Within HSE06, AgC2N3 (Cmcm) (+2% uniaxial strain along [001]) is found to have a computed direct band gap of 4.421 eV.

Within BEEF-vdW, CsRbH₂Cl₄ (I422) (under 0.5 GPa) is found to have a computed direct band gap of 5.568 eV.